Calculated properties

crystal, system, functional, remark, result
low-density amorphous InGaZnO4 (5.53 g/cm³), "O atom (of a hydroxyl; neighbours Ga at 1.94 Å (which has 4 O), Zn at 2.08 Å (4 O), Zn at 2.11 Å (4 O); H at 0.986 Å; 0.99 Å from the defect) at interstitial H (charge +1; as a hydroxyl; nearest metals Zn at 2.5 Å, Ga at 2.5 Å, Zn at 2.5 Å, Ga at 2.7 Å and Zn at 3.0 Å), 1 eV line broadening, absolute energy scale set by the measured peak of ZnO", r²SCAN with half a core hole, not checked against measurements; a learned potential made the glass, O K-edge XAS cross section at the maximum of the sole peak 1.62 Mb
amorphous In-Ga-Zn-O (In:Ga:Zn = 5:1:6), "O atom (neighbours Zn at 1.86 Å (which has 4 O), Zn at 1.88 Å (4 O), In at 2.03 Å (4 O)), pristine, quenched model 5, 1 eV broadening, energies calibrated against the measured ZnO peak", LAK with a full core hole on r²SCAN geometries, not checked against measurements; a learned potential made the glass, X-ray absorption cross-section σ at O K-edge peak 1 of 3 0.71 Mb; X-ray absorption cross-section σ at the 2nd of 3 O K-edge peaks 0.87 Mb; oxygen K-edge X-ray absorption cross section at peak 3 of 3 0.98 Mb
amorphous Ga-Zn-O with Ga:Zn = 5:1, "O atom (neighbours Ga at 1.86 Å (which has 4 O), Ga at 1.89 Å (4 O), Ga at 1.98 Å (4 O); 1.81 Å from the defect) at an O vacancy (charge +2; the missing O was bonded to 3 Ga; nearest metals Ga at 1.8 Å, Ga at 2.4 Å, Ga at 2.6 Å, Ga at 2.9 Å and Ga at 3.3 Å), 1 eV line broadening, absolute energy scale set by the measured peak of ZnO", r²SCAN with a full core hole, not checked against measurements; a learned potential made the glass; includes a lasting rearrangement of the glass, X-ray absorption cross-section σ at O K-edge peak 1 of 2 1.31 Mb; X-ray absorption cross-section σ at the 2nd of 2 O K-edge peaks 0.41 Mb
amorphous In-Ga-Zn-O (In:Ga:Zn = 4:2:3), "O atom (neighbours Zn at 1.91 Å (which has 4 O), In at 2.11 Å (5 O), In at 2.14 Å (6 O), Zn at 2.26 Å (5 O)), pristine, quenched model 5, 1 eV broadening, energies calibrated against the measured ZnO peak", r²SCAN with a full core hole, not checked against measurements; a learned potential made the glass, X-ray absorption cross-section σ at O K-edge peak 1 of 2 0.94 Mb; X-ray absorption cross-section σ at the 2nd of 2 O K-edge peaks 0.70 Mb
amorphous Ga-Zn-O with Ga:Zn = 1:5, "O atom (neighbours Zn at 1.91 Å (which has 4 O), Zn at 1.93 Å (4 O), Zn at 1.95 Å (4 O)), pristine, quenched model 7, 1 eV broadening, energies calibrated against the measured ZnO peak", r²SCAN with a full core hole, not checked against measurements; a learned potential made the glass, X-ray absorption cross-section σ at O K-edge peak 1 of 5 0.79 Mb; X-ray absorption cross-section σ at the 2nd of 5 O K-edge peaks 0.74 Mb; oxygen K-edge X-ray absorption cross section at peak 3 of 5 0.88 Mb; photoabsorption cross-section σ at O K-edge peak 4 of 5 0.72 Mb; photoabsorption cross-section σ at O K-edge peak 5 of 5 0.36 Mb
amorphous In-Ga-Zn oxide (In:Ga:Zn = 1:1:2), "O atom (neighbours Ga at 1.92 Å (which has 4 O), Zn at 1.97 Å (4 O), Zn at 1.99 Å (4 O), Zn at 2.05 Å (4 O); 2.48 Å from the defect) at an O vacancy (charge +2; the missing O was bonded to 1 In and 3 Zn; nearest metals Zn at 2.0 Å, Zn at 2.0 Å, Zn at 2.3 Å, In at 2.4 Å and In at 3.3 Å), 1 eV broadening, energy scale calibrated to ZnO's measured peak", r²SCAN with a full core hole, not checked against measurements; a learned potential made the glass; includes a lasting rearrangement of the glass, X-ray absorption cross-section σ at O K-edge peak 1 of 3 1.04 Mb; X-ray absorption cross-section σ at the 2nd of 3 O K-edge peaks 1.05 Mb; oxygen K-edge X-ray absorption cross section at peak 3 of 3 0.40 Mb
amorphous In-Ga-Zn-O (In:Ga:Zn = 4:1:1), "O atom (neighbours Zn at 2.08 Å (which has 5 O), In at 2.10 Å (6 O), In at 2.14 Å (6 O), In at 2.30 Å (6 O)), pristine, quenched model 5, 1 eV broadening, energies calibrated against the measured ZnO peak", r²SCAN with half a core hole, not checked against measurements; a learned potential made the glass, X-ray absorption cross-section σ at O K-edge peak 1 of 2 1.09 Mb; X-ray absorption cross-section σ at the 2nd of 2 O K-edge peaks 0.88 Mb
amorphous In-Ga-Zn-O (In:Ga:Zn = 3:2:1), "O atom (neighbours Ga at 1.80 Å (which has 4 O), In at 2.10 Å (5 O), In at 2.16 Å (6 O)), pristine, quenched model 6, 1 eV broadening, energies calibrated against the measured ZnO peak", r²SCAN with half a core hole, not checked against measurements; a learned potential made the glass, X-ray absorption cross-section σ at O K-edge peak 1 of 2 1.20 Mb; X-ray absorption cross-section σ at the 2nd of 2 O K-edge peaks 0.89 Mb
amorphous In-Ga-O with In:Ga = 1:2, "O atom (neighbours Ga at 1.79 Å (which has 4 O), Ga at 1.87 Å (4 O), Ga at 2.08 Å (5 O)), pristine, quenched model 4, 1 eV broadening, energies calibrated against the measured ZnO peak", LAK with a full core hole on r²SCAN geometries, not checked against measurements; a learned potential made the glass, X-ray absorption cross-section σ at O K-edge peak 1 of 4 0.93 Mb; X-ray absorption cross-section σ at the 2nd of 4 O K-edge peaks 0.88 Mb; oxygen K-edge X-ray absorption cross section at peak 3 of 4 0.45 Mb; photoabsorption cross-section σ at O K-edge peak 4 of 4 0.40 Mb
amorphous In-Ga-O with In:Ga = 1:1, "mean spectrum of 64 random O atoms, non-defective, convolved with a 1 eV broadening function, energies calibrated using the peak observed for ZnO", r²SCAN with half a core hole, not checked against measurements; a learned potential made the glass, X-ray absorption cross-section σ at O K-edge peak 1 of 2 0.88 Mb; X-ray absorption cross-section σ at the 2nd of 2 O K-edge peaks 0.96 Mb
amorphous In-Ga-Zn-O (In:Ga:Zn = 10:1:1), "O atom (neighbours In at 2.14 Å (which has 5 O), In at 2.15 Å (5 O), In at 2.26 Å (6 O), In at 2.40 Å (5 O); 2.37 Å from the defect) at an O vacancy (charge +2; the missing O was bonded to 4 In; nearest metals In at 2.1 Å, In at 2.2 Å, In at 2.5 Å, In at 2.6 Å and Zn at 3.4 Å), 1 eV line broadening, absolute energy scale set by the measured peak of ZnO", r²SCAN with half a core hole, not checked against measurements; a learned potential made the glass, X-ray absorption cross-section σ at O K-edge peak 1 of 3 1.14 Mb; X-ray absorption cross-section σ at the 2nd of 3 O K-edge peaks 0.89 Mb; oxygen K-edge X-ray absorption cross section at peak 3 of 3 0.45 Mb
amorphous In-Ga-O with In:Ga = 2:1, "O atom (neighbours Ga at 1.91 Å (which has 5 O), In at 2.04 Å (5 O), In at 2.07 Å (5 O); 3.92 Å from the defect) at an O vacancy (charge +2; the missing O was bonded to 3 In and 1 Ga; nearest metals Ga at 1.8 Å, In at 2.1 Å, In at 2.1 Å, In at 2.6 Å and Ga at 3.8 Å), 1 eV line broadening, absolute energy scale set by the measured peak of ZnO", r²SCAN with a full core hole, not checked against measurements; a learned potential made the glass; includes a lasting rearrangement of the glass, X-ray absorption cross-section σ at O K-edge peak 1 of 4 1.00 Mb; X-ray absorption cross-section σ at the 2nd of 4 O K-edge peaks 0.78 Mb; oxygen K-edge X-ray absorption cross section at peak 3 of 4 0.68 Mb; photoabsorption cross-section σ at O K-edge peak 4 of 4 0.46 Mb
amorphous In-Ga-Zn-O (In:Ga:Zn = 5:1:3), "O atom (neighbours Zn at 1.90 Å (which has 4 O), Zn at 2.01 Å (4 O), Zn at 2.03 Å (4 O), In at 2.29 Å (5 O); 3.36 Å from the defect) at an O vacancy (charge +2; the missing O was bonded to 2 In and 2 Zn; nearest metals In at 2.1 Å, Zn at 2.4 Å, In at 2.6 Å, Zn at 2.8 Å and Zn at 2.8 Å), 1 eV line broadening, absolute energy scale set by the measured peak of ZnO", r²SCAN with half a core hole, not checked against measurements; a learned potential made the glass; includes a lasting rearrangement of the glass, X-ray absorption cross-section σ at O K-edge peak 1 of 4 1.20 Mb; X-ray absorption cross-section σ at the 2nd of 4 O K-edge peaks 0.96 Mb; oxygen K-edge X-ray absorption cross section at peak 3 of 4 0.60 Mb; photoabsorption cross-section σ at O K-edge peak 4 of 4 0.46 Mb
amorphous In-Ga-Zn-O (In:Ga:Zn = 2:3:1), "O atom (neighbours Ga at 1.84 Å (which has 5 O), Ga at 1.84 Å (4 O)), pristine, quenched model 7, 1 eV broadening, energies calibrated against the measured ZnO peak", r²SCAN with a full core hole, not checked against measurements; a learned potential made the glass, X-ray absorption cross-section σ at O K-edge peak 1 of 4 1.19 Mb; X-ray absorption cross-section σ at the 2nd of 4 O K-edge peaks 0.85 Mb; oxygen K-edge X-ray absorption cross section at peak 3 of 4 0.54 Mb; photoabsorption cross-section σ at O K-edge peak 4 of 4 0.46 Mb
amorphous In-Zn-O with In:Zn = 1:1, "O atom (of a hydroxyl; neighbours Zn at 2.07 Å (which has 4 O), Zn at 2.07 Å (4 O), Zn at 2.07 Å (4 O); H at 0.987 Å; 0.99 Å from the defect) at interstitial H (charge +1; as a hydroxyl; nearest metals Zn at 2.3 Å, Zn at 2.3 Å, Zn at 2.6 Å, Zn at 2.9 Å and In at 3.0 Å), 1 eV line broadening, absolute energy scale set by the measured peak of ZnO", r²SCAN with half a core hole, not checked against measurements; a learned potential made the glass, X-ray absorption cross-section σ at O K-edge peak 1 of 2 1.54 Mb; X-ray absorption cross-section σ at the 2nd of 2 O K-edge peaks 0.61 Mb
amorphous In-Ga-Zn-O (In:Ga:Zn = 2:2:1), "mean spectrum of 8 random O atoms, pristine, quenched model 7, 1 eV broadening, energies calibrated against the measured ZnO peak", LAK with a full core hole on r²SCAN geometries, not checked against measurements; a learned potential made the glass, X-ray absorption cross-section σ at O K-edge peak 1 of 2 1.01 Mb; X-ray absorption cross-section σ at the 2nd of 2 O K-edge peaks 0.77 Mb
amorphous In-Ga-Zn oxide (In:Ga:Zn = 2:1:1), "O atom (neighbours Ga at 1.89 Å (which has 4 O), Zn at 2.02 Å (4 O), In at 2.27 Å (6 O), In at 2.35 Å (6 O)), defect-free, quenched sample 6, 1 eV broadening, energy scale calibrated to ZnO's measured peak", r²SCAN with a full core hole, not checked against measurements; a learned potential made the glass, X-ray absorption cross-section σ at O K-edge peak 1 of 2 0.96 Mb; X-ray absorption cross-section σ at the 2nd of 2 O K-edge peaks 0.90 Mb
amorphous Ga-Zn-O with Ga:Zn = 1:2, "O atom (neighbours Ga at 1.83 Å (which has 4 O), Ga at 1.84 Å (4 O), Zn at 2.13 Å (4 O); 3.5 Å from the defect) at an O vacancy (charge +2; the missing O was bonded to 1 Ga and 2 Zn; nearest metals Ga at 1.9 Å, Zn at 2.6 Å, Zn at 3.0 Å, Ga at 3.0 Å and Zn at 3.6 Å), 1 eV line broadening, absolute energy scale set by the measured peak of ZnO", LAK with a full core hole on r²SCAN geometries, not checked against measurements; a learned potential made the glass, X-ray absorption cross-section σ at O K-edge peak 1 of 4 0.98 Mb; X-ray absorption cross-section σ at the 2nd of 4 O K-edge peaks 0.98 Mb; oxygen K-edge X-ray absorption cross section at peak 3 of 4 0.49 Mb; photoabsorption cross-section σ at O K-edge peak 4 of 4 0.48 Mb
amorphous In-Ga-Zn-O (In:Ga:Zn = 1:2:1), "O atom (neighbours Ga at 1.85 Å (which has 4 O), Zn at 1.96 Å (4 O), In at 2.21 Å (6 O)), pristine, quenched model 7, 1 eV broadening, energies calibrated against the measured ZnO peak", r²SCAN with a full core hole, not checked against measurements; a learned potential made the glass, X-ray absorption cross-section σ at O K-edge peak 1 of 2 1.28 Mb; X-ray absorption cross-section σ at the 2nd of 2 O K-edge peaks 0.92 Mb
amorphous In-Zn-O with In:Zn = 5:1, "O atom (neighbours In at 2.17 Å (which has 6 O), In at 2.18 Å (4 O), In at 2.21 Å (6 O), In at 2.25 Å (5 O); 2.41 Å from the defect) at an O vacancy (charge 0; the missing O was bonded to 4 In; nearest metals In at 1.9 Å, In at 1.9 Å, In at 2.3 Å, In at 2.4 Å and In at 3.8 Å), 1 eV line broadening, absolute energy scale set by the measured peak of ZnO", LAK with a full core hole on r²SCAN geometries, not checked against measurements; a learned potential made the glass; it may ionize in a larger cell, X-ray absorption cross-section σ at O K-edge peak 1 of 2 1.18 Mb; X-ray absorption cross-section σ at the 2nd of 2 O K-edge peaks 0.68 Mb
amorphous In-Ga-O with In:Ga = 3:1, "O atom (neighbours In at 2.09 Å (which has 5 O), In at 2.14 Å (6 O), In at 2.20 Å (6 O), In at 2.31 Å (6 O)), pristine, quenched model 8, 1 eV broadening, energies calibrated against the measured ZnO peak", LAK with a full core hole on r²SCAN geometries, not checked against measurements; a learned potential made the glass, X-ray absorption cross-section σ at O K-edge peak 1 of 2 1.13 Mb; X-ray absorption cross-section σ at the 2nd of 2 O K-edge peaks 0.86 Mb
amorphous In-Ga-Zn-O (In:Ga:Zn = 2:1:3), "O atom (neighbours Ga at 1.87 Å (which has 4 O), In at 2.22 Å (5 O), In at 2.22 Å (5 O), In at 2.23 Å (6 O)), pristine, quenched model 3, 1 eV broadening, energies calibrated against the measured ZnO peak", LAK with a full core hole on r²SCAN geometries, not checked against measurements; a learned potential made the glass, X-ray absorption cross-section σ at O K-edge peak 1 of 4 0.95 Mb; X-ray absorption cross-section σ at the 2nd of 4 O K-edge peaks 0.88 Mb; oxygen K-edge X-ray absorption cross section at peak 3 of 4 0.67 Mb; photoabsorption cross-section σ at O K-edge peak 4 of 4 0.36 Mb
amorphous In-Zn-O with In:Zn = 1:5, "O atom (neighbours Zn at 1.95 Å (which has 4 O), Zn at 1.96 Å (4 O), Zn at 1.96 Å (4 O), Zn at 2.01 Å (4 O)), pristine, quenched model 4, 1 eV broadening, energies calibrated against the measured ZnO peak", r²SCAN with half a core hole, not checked against measurements; a learned potential made the glass, X-ray absorption cross-section σ at O K-edge peak 1 of 4 1.18 Mb; X-ray absorption cross-section σ at the 2nd of 4 O K-edge peaks 0.91 Mb; oxygen K-edge X-ray absorption cross section at peak 3 of 4 0.62 Mb; photoabsorption cross-section σ at O K-edge peak 4 of 4 0.44 Mb
amorphous In-Zn-O with In:Zn = 2:1, "O atom (neighbours Zn at 1.97 Å (which has 4 O), In at 2.20 Å (5 O), In at 2.27 Å (7 O), In at 2.37 Å (6 O); 2.76 Å from the defect) at an O vacancy (charge +2; the missing O was bonded to 3 In; nearest metals In at 2.1 Å, In at 2.6 Å, In at 3.4 Å, In at 3.5 Å and In at 3.5 Å), 1 eV line broadening, absolute energy scale set by the measured peak of ZnO", LAK with a full core hole on r²SCAN geometries, not checked against measurements; a learned potential made the glass, X-ray absorption cross-section σ at O K-edge peak 1 of 2 1.30 Mb; X-ray absorption cross-section σ at the 2nd of 2 O K-edge peaks 0.65 Mb